Computed values

Calculations on Ag_{Mg} in inverse spinel magnesium indium oxide (space group Imma, orthorhombic) (1 of 4 replaced) with DD-r2SCANH yield a computed highest occupied to lowest unoccupied eigenvalue gap of 2.471 eV, a net μ_spin per cell of 0.999 μB and a maximum atom-resolved spin moment of 0.519 μB.
Calculations on FeCuO (110) (space group P4/nmm, tetragonal) (film 8.0 angstroms in thickness) with HSE06 hybrid DFT (remark: not the ground state; doubtful: it includes the strain energy of another functional's geometry) yield a γ_surf of 0.15 J/m^2.
With HSE06 hybrid DFT, we obtain for Hf2Ta3NbC6 (space group P-1) a DOS near EF (about ±0.4 eV) of 0.237 states/eV per atom.
With optB88-vdW, we obtain for Bi_{Ta} in Ta₃Sn (space group Pm3̄n, cubic) (1 of 24 replaced) (remark: doubtful: it includes the strain energy of another functional's geometry) a substitution energy E_sub of 1.99 eV.
With DFT-LDA, we obtain for Cu₈Se (100) (space group I4/mmm, tetragonal) (film 7.8 angstroms in thickness) (remark: doubtful: the cells may differ in a second way, such as a distortion that only some of them made, so their differences needn't come from the stated change) a work function φ of 5.00 eV.
With r2SCAN+rVV10, we obtain for a 2D slab of CrPS₃Te (space group C2/m, monoclinic) (layer count 2) a mean NN distance of 2.173 Å, a vertical distance between the top and bottom atoms of 9.915 Å and an average interlayer spacing of 6.294 Å.
With DFT (PBEsol), we obtain for Ir₂Sn₃ (100) (space group C2/c, monoclinic) (film 9.9 angstroms in thickness) a γ_surf of 1.12 J/m^2.
Calculations on Li substituting for Hg (site 4 of 4) in Cd3Hg4STe6 (space group Cm) (25% Li) with mTASK yield a computed widest DOS gap near the Fermi level EF of 1.121 eV and a computed highest occupied to lowest unoccupied eigenvalue gap of 0.000 eV.
With r2SCAN+SOC, we obtain for Al_{Zn} in Sc₃Co₂Zn₃ (space group P31m, trigonal) (1 of 9 replaced) a DOS near EF (about ±0.4 eV) of 0.784 states/eV per atom.
With DD-r2SCANH, we obtain for ZrGeO4 (space group C2/c) a computed widest DOS gap near the Fermi level EF of 6.481 eV and a computed highest occupied to lowest unoccupied eigenvalue gap of 6.481 eV.
Calculations on neutral V_{Al} (site 3 of 5) in Ca₂AgAl₇ (space group P4mm, tetragonal) (relative to the pure elements, supercell of 40 atoms) with DFT (PBEsol) yield a defect formation energy of 0.92 eV.
Calculations on Ga₃PAs₂ (space group Pm, monoclinic) with r2SCAN meta-GGA yield a computed widest DOS gap near the Fermi level EF of 1.334 eV and a computed highest occupied to lowest unoccupied eigenvalue gap of 1.334 eV.
With PET-MAD-S 1.6 (machine-learned potential), we obtain for La₃Au₂Ag₃ (space group P6̄2m, hexagonal) (remark: without LO-TO splitting) a highest Γ-point phonon frequency of 128 cm⁻¹.
With HISS, we obtain for CsRhSe₂ (112̄0) (space group P3̄m1, trigonal) (film 9.7 angstroms in thickness) a computed band-gap energy of 1.31 eV.
Calculations on the (010) surface of TiTaNbMo6 (space group Fmm2) (13.3 Å film) with SevenNet-0 (machine-learned potential) yield a γ_surf of 2.66 J/m^2.
With PET-OMat-S (machine-learned potential), we obtain for Co₃Ni₂Cu₂ (space group R3m, rhombohedral) a Hill-averaged shear modulus GH of 78.99 GPa, a Young's modulus (Voigt–Reuss–Hill average) of 206.2 GPa, an elastic stiffness c11 of 316.5 GPa, an elastic stiffness c12 of 124.5 GPa, an elastic stiffness c13 of 95.28 GPa and an elastic stiffness c33 of 327.1 GPa.